Simulation summary

* reaction Pt(CH3)2(Cp)* → Pt(CH3)(Cp)* + CH3* on Si-terminated PtSi(011) (axes b < a < c): harmonic transition-state theory on r2SCAN+rVV10//rev-vdW-DF2 (remark: the same calculation in rev-vdW-DF2 missed its lab check on barriers; the surface itself rearranges) log₁₀(k_−1/s⁻¹), reverse step, per site with θ = 1 for each reacting adsorbate, T = 300 °C -3.3
* reaction Zr(MeCp)2* → Zr(cyclo[C(CH3)CHCCHCH])(MeCp)* + H* on Al-terminated D023-ZrAl3(110): harmonic transition-state theory on optB88-vdW//rev-vdW-DF2 (remark: the same calculation in rev-vdW-DF2 missed its lab check on barriers; an adsorbate's ring lies on the surface, and has nearly left its metal; the barrier may be too low, as DFT didn't follow the whole path) log₁₀(k_−1/s⁻¹), reverse step, per site with θ = 1 for each reacting adsorbate, T = 300 °C 3.4
* surface reaction W(C6H6)2_ads → W(C6H6)_ads + C6H6_ads over W(110): harmonic transition-state theory on r2SCAN+rVV10//rev-vdW-DF2 (remark: the same calculation in rev-vdW-DF2 missed its lab check on barriers; an adsorbate's ring lies on the surface, and has nearly left its metal; the path may rise further; only an estimate, as no saddle converged) log₁₀(k_−1/s⁻¹), reverse step, per site with θ = 1 for each reacting adsorbate, T = 300 °C -37.0
* reaction TiCpCl3* + SiI3* → TiCpCl2* + SiClI3* on Si/Ti-terminated Ti5Si3(0001): harmonic transition-state theory on optB88-vdW//rev-vdW-DF2 (remark: the same calculation in rev-vdW-DF2 missed its lab check on barriers; the program warned about an electronic state; an adsorbate's ring lies on the surface, and has nearly left its metal; an adsorbed state has a lower form, perhaps behind a barrier; a pose with a barely broken bond is lower; the path may rise further; a much lower path may exist; only an estimate, as no saddle converged; further bonds break past the saddle) log₁₀(k_−1/s⁻¹), reverse step, per site with θ = 1 for each reacting adsorbate, T = 300 °C 4.4
* CCO(a) → CO(a) + C(a) on Mo(321) precovered with 18.9 × 10¹⁴ O atoms/cm², surface cell area 1.11 nm²: harmonic transition-state theory on RPBE//rev-vdW-DF2 (remark: the surface itself rearranges; the layer rearranges into a higher form than its reference, and a lower one may exist; an adsorbed state may be short-lived; the layer has a lower arrangement that the search missed; counts from the reactant's rearranged layer; may include a further rebuilding of the surface) log₁₀(k_−1/s⁻¹), reverse step, per site with θ = 1 for each reacting adsorbate, T = 300 °C -34.3
* reaction SiCl* → Cl* + Si* on Si-terminated NbSi2(10-12) precovered with 3.9 N per nm², surface cell area 1.53 nm²: harmonic transition-state theory on optB88-vdW//rev-vdW-DF2 (remark: the same calculation in rev-vdW-DF2 missed its lab check on clean surfaces' barriers; the surface itself rearranges; the layer rearranges into a lower form than its reference; the layer has a lower arrangement that the search missed; the search may have missed a lower arrangement of the layer) log₁₀(k_−1/s⁻¹), reverse step, per site with θ = 1 for each reacting adsorbate, T = 300 °C 9.3
* reaction RuCp2* → Ru(cyclo[CCHCHCHCH])(Cp)* + H* on Ru(0001): harmonic transition-state theory on optB88-vdW//rev-vdW-DF2 (remark: the same calculation in rev-vdW-DF2 missed its lab check on barriers; an adsorbate's ring lies on the surface, and has nearly left its metal) log₁₀(k_−1/s⁻¹), reverse step, per site with θ = 1 for each reacting adsorbate, T = 300 °C -10.3
* RuH2(PF3)4(a) → RuH(PF3)4(a) + H(a) on RuAl(110)-Al/Ru: harmonic transition-state theory on r2SCAN+rVV10//rev-vdW-DF2 (remark: the same calculation in rev-vdW-DF2 missed its lab check on barriers; an earlier saddle may be higher; the slab's lower magnetic state isn't used; further bonds break past the saddle) log₁₀(k_−1/s⁻¹), reverse step, per site with θ = 1 for each reacting adsorbate, T = 300 °C -7.8, log10 of the probability of reaction per surface impingement from the gas at 300 °C 0.0
* reaction Hf(MeCp)2(NH2)* → Hf(MeCp)2(NH)* + H* on Hf/N-terminated HfN(100): harmonic transition-state theory on rev-vdW-DF2 (remark: this method missed its lab check on barriers; an adsorbate's ring lies on the surface, and has nearly left its metal) log₁₀(k_−1/s⁻¹), reverse step, per site with θ = 1 for each reacting adsorbate, T = 300 °C -4.8
* the reaction Si2H6* → 2 SiH3* on Ni/Si-terminated NiSi(111) precovered with 1.7 CH2CHCH2 per nm², 1.16 nm² cell: harmonic transition-state theory on r2SCAN+rVV10//rev-vdW-DF2 (remark: the same calculation in rev-vdW-DF2 missed its lab check on clean surfaces' barriers; the saddle has no imaginary mode on a rigid slab; the surface itself rearranges; an earlier saddle may be higher) log₁₀(k_−1/s⁻¹), reverse step, per site with θ = 1 for each reacting adsorbate, T = 300 °C -2.9, log10 of the unblocked reaction probability per gas-surface encounter at 300 °C (no blocking by the layer) -0.9
* H loss from adsorbed AlH(CH3)2 to give Al(CH3)2* and H* on the Al/Ir termination of IrAl(110) in the presence of preadsorbed Ir (15.6 atoms nm⁻²), surface cell area 1.02 nm²: harmonic transition-state theory on r2SCAN+rVV10//rev-vdW-DF2 (remark: the same calculation in rev-vdW-DF2 missed its lab check on clean surfaces' barriers; an adsorbed state may be short-lived) log₁₀(k_−1/s⁻¹), reverse step, per site with θ = 1 for each reacting adsorbate, T = 300 °C 7.9
* the reaction Ir(EtCp)(cod)* → Ir(cyclo[C(CH2CH2)CHCHCHCH])(cod)* + H* on Ir(100), cod: 1,5-cyclooctadiene: harmonic transition-state theory on optB88-vdW//rev-vdW-DF2 (remark: the same calculation in rev-vdW-DF2 missed its lab check on barriers; an adsorbate's ring lies on the surface, and has nearly left its metal) log₁₀(k_−1/s⁻¹), reverse step, per site with θ = 1 for each reacting adsorbate, T = 300 °C -19.4
* C54-TiSi2(111) surface step SiH2Cl2(a) → SiH2Cl(a) + Cl(a) (Si-terminated, 4.4 CH3CH(CH3)O/nm² preadsorbed), surface cell area 1.36 nm²: harmonic transition-state theory on optB88-vdW//rev-vdW-DF2 (remark: the same calculation in rev-vdW-DF2 missed its lab check on clean surfaces' barriers; the surface itself rearranges; the layer rearranges into a higher form than its reference, and a lower one may exist; the layer has a lower arrangement that the search missed; counts from the reactant's rearranged layer; the top may be too high, as its layer is in a higher form than the reactant's; the search may have missed a lower arrangement of the layer; getting through the layer probably has a higher barrier) log₁₀(k_−1/s⁻¹), reverse step, per site with θ = 1 for each reacting adsorbate, T = 300 °C 6.0
* Langmuir–Hinshelwood step Al(CH3)3* + NiCl2* → Al(CH3)3Cl* + NiCl* on Ni(111): harmonic transition-state theory on rev-vdW-DF2 (remark: this method missed its lab check on barriers; a bond is so stretched that an adsorbate may be little more than its pieces; only an estimate, as no saddle converged) log₁₀(k_−1/s⁻¹), reverse step, per site with θ = 1 for each reacting adsorbate, T = 300 °C 10.5
* surface reaction O3_ads → O2_ads + O_ads on Rh(211) with 5.6 × 10¹⁴ cm⁻² of preadsorbed Cl, surface cell area 1.07 nm²: harmonic transition-state theory on RPBE//rev-vdW-DF2 (remark: an adsorbed state may be short-lived; no saddle, as the path falls straight to the products; may be too fast, as any rise to the separated fragments isn't counted; a reactant or product has no intact minimum) log₁₀(k_−1/s⁻¹), reverse step, per site with θ = 1 for each reacting adsorbate, T = 300 °C 2.7
* H loss from SiH2I2* to give SiHI2* and H* on the Si-terminated (111) facet of NiSi2 already carrying 8.7 Cl adatoms per nm², surface cell area 1.15 nm²: harmonic transition-state theory on optB88-vdW//rev-vdW-DF2 (remark: the same calculation in rev-vdW-DF2 missed its lab check on clean surfaces' barriers; the surface itself rearranges; an adsorbed state may be short-lived; the layer rearranges into a higher form than its reference, and a lower one may exist) log₁₀(k_−1/s⁻¹), reverse step, per site with θ = 1 for each reacting adsorbate, T = 300 °C 3.9
* Si3H8* → SiH3SiH2SiH2* + H*, Co/Si-terminated CoSi(100), 2.6 acac nm⁻² precoverage, 1.56 nm² cell, acac: acetylacetonate: harmonic transition-state theory on optB88-vdW//rev-vdW-DF2 (remark: the same calculation in rev-vdW-DF2 missed its lab check on clean surfaces' barriers) log₁₀(k_−1/s⁻¹), reverse step, per site with θ = 1 for each reacting adsorbate, T = 300 °C 11.3, log10 of the unblocked reaction probability per gas-surface encounter at 300 °C (no blocking by the layer) 0.0
* the reaction Si2H6* → 2 SiH3* on Si-terminated Mo3Si(110) precovered with 3.7 N(CH3)2 per nm², 1.35 nm² cell: harmonic transition-state theory on r2SCAN+rVV10//rev-vdW-DF2 (remark: the same calculation in rev-vdW-DF2 missed its lab check on clean surfaces' barriers; the layer rearranges into a higher form than its reference, and a lower one may exist; the search may have missed a lower arrangement of the layer) log₁₀(k_−1/s⁻¹), reverse step, per site with θ = 1 for each reacting adsorbate, T = 300 °C 11.5, log10 of the unblocked reaction probability per gas-surface encounter at 300 °C (no blocking by the layer) 0.0
* the reaction SiH2I2* → SiH2I* + I* on Si-terminated IrSi(011) (axes b < a < c) precovered with 7.6 Si per nm², 1.57 nm² cell: harmonic transition-state theory on optB88-vdW//rev-vdW-DF2 (remark: the same calculation in rev-vdW-DF2 missed its lab check on clean surfaces' barriers; the surface itself rearranges; DFT didn't follow the whole path) log₁₀(k_−1/s⁻¹), reverse step, per site with θ = 1 for each reacting adsorbate, T = 300 °C 1.7
* reaction SiClN(C(CH3)(NCH3))(CH3)* → Me-amd* + SiCl* on Sc/Si-terminated ScSi(010) (axes c < a < b), Me-amd: N,N'-dimethylacetamidinate: harmonic transition-state theory on RPBE//rev-vdW-DF2 (remark: a bond is so stretched that an adsorbate may be little more than its pieces; the barrier may be far too high, as the path may not begin at the reactant's lowest pose) log₁₀(k_−1/s⁻¹), reverse step, per site with θ = 1 for each reacting adsorbate, T = 300 °C -2.8
* the reaction SiH4* + Cl* → SiH3* + HCl* on Ni-terminated δ-Ni2Si(100) (axes b < a < c) precovered with 5.7 Cl per nm², 1.05 nm² cell: harmonic transition-state theory on optB88-vdW//rev-vdW-DF2 (remark: the same calculation in rev-vdW-DF2 missed its lab check on clean surfaces' barriers; an adsorbed state may be short-lived; the barrier may be too high, as the path starts above the reactants' lowest state) log₁₀(k_−1/s⁻¹), reverse step, per site with θ = 1 for each reacting adsorbate, T = 300 °C 2.9
* reaction CH3* → CH2* + H* on Si-terminated CoSi2(111) precovered with 5.4 CH3 per nm², surface cell area 1.12 nm²: harmonic transition-state theory on r2SCAN+rVV10//rev-vdW-DF2 (remark: the same calculation in rev-vdW-DF2 missed its lab check on clean surfaces' barriers; the surface itself rearranges; counts from the reactant's rearranged layer) log₁₀(k_−1/s⁻¹), reverse step, per site with θ = 1 for each reacting adsorbate, T = 300 °C 9.3
* elementary step H2(ads) + Cl(ads) → HCl(ads) + H(ads) on Al/Co-terminated CoAl(110) at a precoverage of 7.7 Cl nm⁻², surface cell area 0.91 nm²: harmonic transition-state theory on optB88-vdW//rev-vdW-DF2 (remark: the same calculation in rev-vdW-DF2 missed its lab check on clean surfaces' barriers; DFT didn't follow the whole path) log₁₀(k_−1/s⁻¹), reverse step, per site with θ = 1 for each reacting adsorbate, T = 300 °C 7.0
* reaction Ta((CH3)3CN)(N(CH3)2)* → Ta(N(CH3)2)* + (CH3)3CN* on Al-terminated Al3Ta(110) precovered with 17.2 Al per nm², surface cell area 1.4 nm²: harmonic transition-state theory on RPBE//rev-vdW-DF2 (remark: the surface itself rearranges; an adsorbed state may be short-lived; the barrier may be too high, as the path starts above the reactants' lowest state; the saddle has no imaginary mode on a rigid slab; a lower path, on which other bonds change too, may exist) log₁₀(k_−1/s⁻¹), reverse step, per site with θ = 1 for each reacting adsorbate, T = 300 °C 2.0
* the reaction Ta(NH)I3* → TaNI3* + H* on N-terminated ε-TaN(10-11): harmonic transition-state theory on RPBE//rev-vdW-DF2 (remark: further bonds break past the saddle) log₁₀(k_−1/s⁻¹), reverse step, per site with θ = 1 for each reacting adsorbate, T = 300 °C -11.9
* reaction AlH(CH3)2* → Al(CH3)2* + H* on Al-terminated γ-TiAl(110) precovered with 3.7 CH3CH(CH3)O per nm², surface cell area 1.37 nm²: harmonic transition-state theory on optB88-vdW//rev-vdW-DF2 (remark: the same calculation in rev-vdW-DF2 missed its lab check on clean surfaces' barriers; the layer rearranges into a higher form than its reference, and a lower one may exist; the search may have missed a lower arrangement of the layer; the barrier may be far too high, as the top wasn't joined to the reactant; no saddle, as the path falls straight to the products; further bonds break past the saddle) log₁₀(k_−1/s⁻¹), reverse step, per site with θ = 1 for each reacting adsorbate, T = 300 °C -0.4
* Si3H8* → SiH3SiHSiH3* + H* on O-precovered, Si-terminated tetragonal WSi2(112) (12.9 O/nm²), surface cell area 1.24 nm²: harmonic transition-state theory on RPBE//rev-vdW-DF2 (remark: the surface itself rearranges; may include a further rebuilding of the surface) log₁₀(k_−1/s⁻¹), reverse step, per site with θ = 1 for each reacting adsorbate, T = 300 °C -2.8, log10 of the unblocked reaction probability per gas-surface encounter at 300 °C (no blocking by the layer) -22.4
* reaction Mo(cyclo[CCHCHCHCH])(Cp)* → Mo(Cp)* + cyclo[CCHCHCHCH]* on Mo/Si-terminated tetragonal MoSi2(110): harmonic transition-state theory on r2SCAN+rVV10//rev-vdW-DF2 (remark: the same calculation in rev-vdW-DF2 missed its lab check on barriers; the saddle has no imaginary mode on a rigid slab) log₁₀(k_−1/s⁻¹), reverse step, per site with θ = 1 for each reacting adsorbate, T = 300 °C 8.6
* reaction C2* → 2 C* on Ru/Si-terminated CsCl-type RuSi(110) precovered with 12.3 Si per nm², surface cell area 0.97 nm²: harmonic transition-state theory on RPBE//rev-vdW-DF2 (remark: the saddle has no imaginary mode on a rigid slab) log₁₀(k_−1/s⁻¹), reverse step, per site with θ = 1 for each reacting adsorbate, T = 300 °C 1.1
* cleavage of hydrogen from surface-bound AlHI2, with AlI2 and H both staying adsorbed, on NiAl(100) terminated by aluminum: harmonic transition-state theory on RPBE//rev-vdW-DF2 (remark: an adsorbate has partly split) log₁₀(k_−1/s⁻¹), reverse step, per site with θ = 1 for each reacting adsorbate, T = 300 °C 10.1
* AlH2–acetylacetonate bond scission, AlH2(acac)* → AlH2* + acac*, on the aluminum-terminated Ni2Al3(10-11) surface, acac: acetylacetonate: harmonic transition-state theory on RPBE//rev-vdW-DF2 (remark: the saddle has no imaginary mode on a rigid slab; the barrier may be far too high, as the path may not begin at the reactant's lowest pose) log₁₀(k_−1/s⁻¹), reverse step, per site with θ = 1 for each reacting adsorbate, T = 300 °C 8.0, log10 of the probability of reaction per surface impingement from the gas at 300 °C -1.7
* NH3* + O* → NH2* + OH* reaction on η2-phase CuAl(001) (Al/Cu-terminated, b < c < a): harmonic transition-state theory on optB88-vdW//rev-vdW-DF2 (remark: the same calculation in rev-vdW-DF2 missed its lab check on barriers) log₁₀(k_−1/s⁻¹), reverse step, per site with θ = 1 for each reacting adsorbate, T = 300 °C 10.9